Simulation summary

- amorphous ternary oxide containing indium and gallium in a mole ratio of 1 to 1, O atom (bonded to 3 Ga; 3.45 Å from the defect) at an O vacancy (charge +2; the missing O was bonded to 1 In and 2 Ga; nearest metals In at 2.2 Å, Ga at 2.4 Å, Ga at 2.8 Å, In at 2.9 Å and In at 3.4 Å): r2SCAN (remark: such values missed their lab check; a learned potential made the glass; includes a lasting rearrangement of the glass) ¹⁷O quadrupole coupling constant (C_Q) 4.58 MHz, electric-field-gradient (EFG) asymmetry η 0.41
- monoclinic HfO$_2$(-111) hydroxylated to 2.3 bridged and 2.3 terminal OH groups/nm², surface O atom (bonded to H and Hf, and to Si of the adsorbate; donating an H bond to F; 0.2 Å above the adsorbate-free surface's top heavy atom) beside reacted SiMe3F (split into C3H9Si (on O) and F (on Hf)), coverage 0.76 per nm²: HSE06 ΔSCF on r²SCAN+rVV10 geometries (remark: its lab check passed, but had no case like this; other products may be lower) O 1s BE (vs. E$_{vac}$ of the adsorbate-free surface, one-point calibration to experiment) 537.67 eV, XPS chemical shift of O 1s from the substrate component 2.48 eV
- Y impurity at the Σ9 (221)[1-10] symmetric tilt grain boundary in face-centered cubic Cu, one solute atom per 0.77 nm²: RPBE (remark: the same calculation in r2SCAN missed its lab check) solute segregation energy to the lowest-energy site from a substitutional site in bulk Cu (negative if bound) -1.13 eV
- iridium monosilicide [Pnma], cleavage along the (101) plane, MnP-type structure, axes b < a < c: r2SCAN (remark: this method missed its lab check; leaves out plastic flow and lattice trapping) Griffith K_Ic for the least tough crack-front direction 1.07 MPa m^0.5, Griffith K_Ic for the toughest crack-front direction 1.20 MPa m^0.5
- ScAl [Pm-3m], interstitial O next to a vacancy of Al: RPBE + defect scattering theory (remark: not checked against measurements) dilute-limit defect resistivity per at.% 19.4 μΩ cm per at.%
- alpha-gallium mononitride, $\mathrm{Mg_{Ga}}$–$\mathrm{Be_{Ga}}$ complex, net spin 1 μB at charge +1 and 0 μB at charge 0: DD-r²SCAN (remark: one charge is never the lowest (negative U); the spin is unsure; from an extrapolated curve; such barriers missed their lab check, and real ones can be far lower) E$_b$ (Marcus), electron capture, q = +1 0.76 eV, classical barrier to hole trapping by the defect in charge state 0, from configuration-coordinate curves 0.05 eV, E$_b$ (Marcus), hole capture, q = 0 0.05 eV
- amorphous InGaZnO$_4$ surface with 6.9 OH groups per nm², band of the O-H stretch of weakly hydrogen-bonded OH bonded to In and Zn (one mode per cell) at the reacting site after the step O-H* + O-SiH2(NHtBu)* → (O)2SiH2* + tBuNH2 (earlier: SiH2(NHtBu)2 binds at O-H and loses NHtBu as tBuNH2), 1.2 nm² cell: rev-vdW-DF2 (remark: not checked against measurements; one small patch, and a learned potential made the glass; the product may have lower forms) out-of-plane IR intensity per cell 7.2 km/mol
- reaction SiH3N(CH3)2* → SiH2N(CH3)2* + H* on Si-terminated PtSi(011) (axes b < a < c) precovered with 3.8 CH2CHCH2 per nm², 1.58 nm² cell: RPBE//rev-vdW-DF2 (remark: it binds differently on the clean surface) difference in gas-referenced transition-state energy between the covered and clean surfaces (covered − clean) 1.43 eV
- ordered Hf$_{0.5}$Zr$_{0.5}$O$_2$ [Pc], $\mathrm{Rh_{Hf}}$, polar orthorhombic phase, Hf and Zr in alternate (001) planes, charge 0, spin 1/2, about C1 symmetry, nucleus: O with 1 Rh at 1.94 Å and 2 Zr at 2.06 to 2.21 Å, 1.94 Å from the atom with the most spin: DD-PBE0 on HSE06 geometries isotropic ¹⁷O hyperfine constant A$_{iso}$ -13.0 MHz, ¹⁷O anisotropic HFCC A$_{aniso}$ (A∥ = A$_{iso}$ + 2A_aniso) -13.9 MHz, oxygen-17 quadrupole coupling constant (QCC) -6.69 MHz, spin density integrated over the atom's Voronoi cell 0.068 electrons
- wurtzite AlN [P63mc], B on Al's site next to Hf on Al's site, charge +1, atom: N with 1 B at 1.69 Å, 2 Al at 1.94 to 1.95 Å and 1 Hf at 2.05 Å, 1.7 Å from the defect: HSE06 ΔSCF on r²SCAN geometries (remark: such values missed their lab check) N 1s XPS chemical shift relative to the defect-free host 0.75 eV
- diamond cubic Si [Fd-3m], Pt on Si's site next to S on Si's site, charge +1, spin 1/2, about C1 symmetry, nucleus: Si with 4 Si at 2.35 to 2.37 Å, 3.86 Å from the atom with the most spin, mean of 2 alike: DD-PBE0 on HSE06 geometries spin density integrated over the atom's Voronoi cell 0.042 electrons
- hafnium(III) nitride [Fm-3m], isolated 2.93 nm thick (100) slab, 13 atomic layers, 300 K, current along [011]: RPBE on rescaled r²SCAN geometries (remark: not checked against measurements) ballistic conductance per unit width for a Fermi level shift of -0.2 eV 35.6 G₀/nm, ballistic conductance per unit width for a Fermi level shift of -0.1 eV 36.8 G₀/nm, ballistic conductance per unit width for a Fermi level shift of +0.1 eV 38.4 G₀/nm, ballistic conductance per unit width for a Fermi level shift of +0.2 eV 39.9 G₀/nm
- MgZnSe2 [P-4m2], Ga on Mg's site, an ordered alloy: r²SCAN+rVV10 Bader charge on Ga for defect charge state q = +1 1.12 e
- VSi2 [P6222], free-standing 1.07 nm thick (10-11) film, 23 atomic layers, both faces Si-terminated and cut 0.60 Å above the next Si layer, 300 K, current along [1-210], by projection on atomic spheres: r2SCAN (remark: magnetic here, unlike the bulk, perhaps spuriously; functionals differ widely on its moments) ballistic conductance projected onto layer 19 from the top (V), normalised to the total 9.9 %, relative contribution of atomic layer 20 from the top (vanadium and silicon) to the ballistic conductance 11.2 %, ballistic conductance projected onto layer 21 from the top (Si), normalised to the total 1.8 %, ballistic conductance projected onto layer 22 from the top (Si), normalised to the total 2.3 %, ballistic conductance projected onto layer 23 from the top (Si), normalised to the total 1.2 %
- cubic Sc2O3 [Ia-3], Ge migration by the vacancy mechanism, path: the lowest for long-range travel, on Sc's site, paired with a vacancy of Sc, charge -2: r2SCAN (remark: a rival form or path lies close; not checked against measurements) E$_m$(ΔV/V$_0$ = -1.5%, hydrostatic strain) 2.308 eV, E$_m$(ΔV/V$_0$ = +1.5%, hydrostatic strain) 2.391 eV, diffusion barrier with -2% equibiaxial strain applied in the (001) plane (most favourable orientation) 2.148 eV, diffusion barrier with +2% equibiaxial strain applied in the (001) plane (most favourable orientation) 2.164 eV, lowest migration barrier over all orientations with uniaxial stress along [110] giving -1% strain 2.271 eV, lowest migration barrier over all orientations with uniaxial stress along [110] giving +1% strain 2.276 eV
- α-cristobalite SiO$_2$(101) with a single-silanol surface concentration of 4.9 × 10¹⁴ cm⁻², reaction OH* + AcOH → OAc* + H2O (surface group's replacement), 1.63 nm² cell: r²SCAN+rVV10 ΔZPE (adsorbed reactants → transition state) -0.01 eV, zero-point energy correction to the transition-state energy relative to the separated reactants 0.03 eV, zero-point correction to the adsorption energy of the unreacted molecule 0.04 eV, reaction zero-point energy change ΔZPE (infinitely separated reactants to infinitely separated products) -0.06 eV
- ligand redistribution Si(CH$_3$)(OCH$_3$)$_3$(g) + Al(CH$_3$)$_3$(g) → Si(CH$_3$)$_2$(OCH$_3$)$_2$(g) + Al(CH$_3$O)(CH$_3$)$_2$(g): ωB97X-D3(BJ) entropy of the singlet transition state relative to the separated reactants at 298 K and 1 bar -229.6 J/(mol K), vibrational zero-point component of Δ‡H on the singlet PES referenced to the separated reactants 11.7 kJ mol⁻¹
- interstitial O in amorphous In-Ga-Zn oxide (In:Ga:Zn = 3:2:1), at a site where it rests at charge 0 as a peroxide ion, with O bonded to Ga at 1.89 Å, Ga at 2.06 Å, and O bonded to Ga at 2.08 Å, In at 2.15 Å, In at 2.34 Å: DD-PBE0 (remark: a learned potential made the glass; not checked against measurements, and a related check on crystals missed; one site in one model) charge-state transition level (2-/0) under the CBM 1.27 eV, charge-state transition level (2-/0) referenced to the VBM 2.12 eV
- layered hexagonal (held flat) GaN with Zn on 16.7% of the cation sites and Ti on 16.7% of the cation sites, clamped to the wurtzite phase's (0001) plane at -2% biaxial strain, one quasi-random Ga32Zn8Ti8N48 cell: r²SCAN+rVV10 cell volume normalized per cation site 22.24 Å3, unit-cell c/a ratio 1.651, average in-plane stress (positive = tensile, negative = compressive) -26.9 GPa
- the gas-phase ligand exchange Pt(CH3)2(cod) + AlI3 → Pt(CH3)(cod)I + Al(CH3)I2, cod: 1,5-cyclooctadiene: transition-state theory with Eckart tunneling on ωB97M-V//ωB97X-D3(BJ) (remark: not checked against measurements; part of the path wasn't followed, so the barrier may be higher; overstated, as the saddle lies below the reactants) log10 of the high-pressure-limit rate constant (cm³ molecule⁻¹ s⁻¹) at 100 °C -9.8, log10 of the high-pressure-limit rate constant (cm³ molecule⁻¹ s⁻¹) at 200 °C -9.8, log10 of the high-pressure-limit rate constant (cm³ molecule⁻¹ s⁻¹) at 300 °C -10.4, log10 of the high-pressure-limit rate constant (cm³ molecule⁻¹ s⁻¹) at 400 °C -11.2
- α-Al2O3 [R-3c], As on O's site, net spin 0 μB at charge +5 and 1 μB at charge +4: HSE06 (remark: it has rearranged away from the named sites; an unsure charge correction; such values missed their lab check) 0 K emission peak width (FWHM) for capture of a CBM electron by the +5 charge state 0.69 eV, free-to-bound emission linewidth at 0 K (hole capture in charge state +4) 0.68 eV
- initially clean W(110) with 4.7 F atoms added per nm², recoil ejection of W from the surface, kick along the outward normal to the W atom, which has 10 W-W and 1 W-F bonds to the surface and lies 1.59 Å below the highest atom, 0.85 nm² cell at 0 K, one trajectory after a recoil of 11.67 eV: r²SCAN molecular dynamics ΔE$_{pot}$(t = 157.01 fs) 9.35 eV, ΔE$_{pot}$(t = 199.51 fs) 9.57 eV, ΔE$_{pot}$(t = 245.27 fs) 9.62 eV
- alpha-quartz germanium(IV) oxide [P3$_1$21], $\mathrm{Mg_{Ge}}$, charge +2, spin 2, about C1 symmetry, nucleus: O with 1 Ge at 1.82 Å and 1 Mg at 2.13 Å, 3.07 Å from the atom with the most spin, mean of 3 alike: HSE06 (remark: a lower, rearranged state exists; the ground state is unsure) local p-channel spin population (PAW-sphere projection) 0.728 electrons
- elementary step NH$_2$* → NH* + H* on the Si-terminated (210) surface of HfSi (cell with b < c < a): rev-vdW-DF2 transition-state N–H bond length for the bond being broken 1.39 Å, absolute value of the transition-state imaginary frequency, frozen slab 1289 cm-1, q$_{ads}$(TS), net Bader charge -1.20 e, change in forward activation energy on including zero-point energy -0.17 eV
- monolayer of SnS-type Ge$_2$SSe whose upper sublayer holds Ge and S and whose lower sublayer holds Ge and Se, uniform polarization reversal at fixed lattice, s is the path length over all atoms: r²SCAN+rVV10 (remark: not checked against measurements; the gap closes away from the polar form, so it's sensitive to the k-mesh) E$_{rel}$ at s = 0.23 Å (reference: s = 0) 136.9 meV per 4-atom cell, E$_{rel}$ at s = 0.44 Å (reference: s = 0) 386.2 meV per 4-atom cell, E$_{rel}$ at s = 0.71 Å (reference: s = 0) 328.0 meV per 4-atom cell, E$_{rel}$ at s = 0.9 Å (reference: s = 0) 307.0 meV per 4-atom cell, E$_{rel}$ at s = 1.12 Å (reference: s = 0) 480.5 meV per 4-atom cell, E$_{rel}$ at s = 1.35 Å (reference: s = 0) 594.6 meV per 4-atom cell
- reactant-side complex on the gas-phase abstraction pathway from Ga(CH$_3$)$_3$ + O to Ga(CH$_2$)(CH$_3$)$_2$ + OH, triplet: r²SCAN-D4//ωB97X-D3(BJ) (remark: not checked against measurements) H(298 K) − ΣH(free reactants, 298 K) -153.6 kJ mol⁻¹
- reaction Ni(dmap)* → Ni* + dmap* on Al/Ni-terminated NiAl(110) precovered with 5.3 Al(CH3) per nm², 0.94 nm² cell, dmap: 1-dimethylamino-2-propoxide: RPBE//rev-vdW-DF2 (remark: an adsorbed state may be short-lived; the saddle has no imaginary mode on a rigid slab; a lower path may have been missed; DFT didn't follow the whole path) E$_a$ of the reverse step, with the products adsorbed apart as the reference 1.43 eV
- SiH2(NEt2)2 adsorbed on hydroxylated wurtzite ZnO(0001), with 5.6 bridging OH per nm², coverage 0.69 per nm², intact: ωB97M-V//r²SCAN+rVV10 (remark: not checked against measurements; the slab has an unscreened polarization field; a bond of the surface opens) E$_{ad}$ (negative values indicate attraction to the surface) -1.90 eV
- Si_Ni defect at a site 5.2 Å under the (100) surface of ferromagnetically ordered Ni: rev-vdW-DF2 (remark: this method missed its lab check on pure metals) substitution energy of Si for Ni relative to solid Si and ferromagnetic bulk Ni -1.60 eV
- rearranged form of bare β-Ga2O3(010), then modified (O replaced by 2 F: 0.7 per nm²), recoil ejection of GaF from the surface, kick along the outward normal to the group GaF as a whole with ligands that it shared with its neighbours, which has 3 Ga-O and 1 F-Ga bonds to the surface and whose Ga lies 0.53 Å below the highest atom, 1.37 nm² cell at 0 K: PBEsol on r²SCAN geometries (remark: not checked against measurements) unrelaxed removal energy of neutral GaF (all atoms fixed) 9.21 eV
- polar orthorhombic (Pca21) Hf$_{0.75}$Zr$_{0.25}$O$_2$ with Ge on 3.12% of the cation sites, stress-free, one quasi-random Hf23Zr8GeO64 cell: r2SCAN one third of the trace of the static dielectric tensor at fixed strain 23.1, ε$_{11}$^S (static, a = long axis) 19.7, clamped static relative permittivity along b 25.5, ε$_{33}$^S (static, polar axis c) 24.2
- monoclinic (P21/c) Hf0.5Zr0.5O2 with La on 6.25% of the cation sites, Y on 6.25% of the cation sites and compensating vacancies on 3.12% of the O sites, stress-free, one quasi-random Hf14Zr14La2Y2O62 cell: r2SCAN one third of the trace of the static dielectric tensor at fixed strain 20.0, smallest eigenvalue of the static ε$_r$ tensor at zero strain change 17.1, intermediate principal static dielectric constant at constant strain 20.9, largest principal low-frequency dielectric constant, clamped (fixed strain) 22.0